{"formula": "BiP2O6F", "sg": "P21", "xc": "r2SCAN+rVV10", "formation energy [eV per atom]": -2.2}
{"formula": "CuPd₃V₄", "sg": "C222", "xc": "DFT (r2SCAN)", "density [g/cm³]": 8.70, "energy above competing phases [meV/atom]": 100, "cohesive energy [eV/atom]": 4.47, "states at Fermi level [per eV per atom]": 0.51}
{"formula": "BeH₇KOs", "sg": "P2₁", "xc": "DFT (r2SCAN)", "calculated least direct gap [eV]": 4.26}
{"formula": "eitelite C₂MgNa₂O₆", "xc": "hybrid DFT (HSE06)", "formation energy [eV per atom]": -1.9}
{"formula": "In₃O₆Sn", "sg": "R3̄", "xc": "DFT (r2SCAN)", "magnetic moment [μB per atom]": 0.0}
{"formula": "SnO", "sg": "P21/c", "xc": "r2SCAN+rVV10", "shear modulus [GPa]": 20, "Young's modulus [GPa]": 46}
{"formula": "moganite-type aluminum orthophosphate", "sg": "P2/c", "xc": "hybrid DFT (HSE06)", "calculated least direct gap [eV]": 7.76}
{"formula": "SrI2", "sg": "Pbca", "xc": "diffusion Monte Carlo on cohesion (with LDA's fixed nodes, against r2SCAN)", "correction by diffusion Monte Carlo to the cohesive energy [eV per atom]": 0.04}
{"formula": "PtTiO4", "sg": "P21/c", "case": "no spin", "xc": "DFT (r2SCAN)", "volume [Å³ per atom]": 11}
{"formula": "SiW", "sg": "P4/nmm", "xc": "DFT (r2SCAN)", "volume [Å³ per atom]": 14}
{"formula": "NbO₈W₃", "sg": "Fmmm", "xc": "r2SCAN+U", "remark": "the magnetic order is undecided", "largest atomic moment [μB]": 1.34, "magnetisation [T]": 0.08, "lead of parallel spins over the best other order [meV per magnetic atom]": -1.3}
{"formula": "N₅Nb₂Ti₂Zr", "sg": "R3̄m", "xc": "DFT (r2SCAN)", "volume [Å³ per atom]": 10}
{"formula": "ruthenium(VI) oxide", "sg": "R3̄c", "xc": "r2SCAN+rVV10", "remark": "the magnetic order is undecided", "largest atomic moment [μB]": 0.58, "magnetisation [T]": 0.00, "size of the spin polarisation at Fermi level [%]": 0.00, "lead of parallel spins over the best other order [meV per magnetic atom]": -3}
{"formula": "GaMn₂Sb", "sg": "P4/nmm", "xc": "DFT (r2SCAN)", "density [g/cm³]": 5.73, "energy above competing phases [meV/atom]": 187, "cohesive energy [eV/atom]": 3.01, "states at Fermi level [per eV per atom]": 0.18}
{"formula": "K₃Te₃Ti", "sg": "Cmce", "xc": "r2SCAN+rVV10", "volume [Å³ per atom]": 38}
{"formula": "orthorhombic zinc tin nitride", "sg": "Pna2₁", "xc": "an optimally tuned hybrid with spin-orbit coupling", "calculated band gap [eV]": 1.3}